First-principles data

compound  symmetry  case  theory  remark  formation energy from the elements [eV/atom]  observed
Cu4Hf2Se5S  Pm  -  LDA  doubtful: it includes the strain energy of another functional's geometry  -0.75  -
lithium peroxide  No. 194  started as wurtzite  PBEsol+D3(BJ)  doubtful: it includes the strain energy of another functional's geometry  -0.91  Li2O2 (hexagonal, P63/mmc): formation enthalpy -636 kJ/mol
Pb₃SeTe₂  No. 71  -  PBEsol  -  -0.42  -
WRu₆Ti₅  No. 65  -  r2SCAN-L  doubtful: it includes the strain energy of another functional's geometry  -0.60  -
V₃MnO₈  No. 8  -  HSE06  doubtful: it includes the strain energy of another functional's geometry  -2.37  -
Mg₆S₃Se₂Te  No. 160  -  PBEsol  -  -1.22  -
MgPdO₃  No. 194  -  AM05  -  -0.97  -
TiNiPtAl  No. 216  -  SOGGA11  -  -0.85  -
Cd₂Si₂PAs₃  No. 8  P1 order with 50% unlike pairs  LAK  doubtful: it includes the strain energy of another functional's geometry  -0.11  -
Mg₂CuAlSe₄  No. 121  -  LDA  -  -0.91  -
CuZnGaSe₃  No. 8  -  MACE-MPA-0 (machine-learned potential)  -  -0.53  -
HfAu4Hg  C2/m  -  PBEsol  -  -0.31  -
La₂PdZnP₂O₂  No. 115  -  r2SCAN  -  -2.07  -
La₃In₃ZrTe₈  No. 166  -  PBEsol  -  -0.96  -
Sr₂Pd₃AgBi₄  No. 115  -  HSE06  doubtful: it includes the strain energy of another functional's geometry  -0.65  -
Bi2SbSe4  Imma  -  optB86b-vdW  doubtful: it includes the strain energy of another functional's geometry  -0.27  -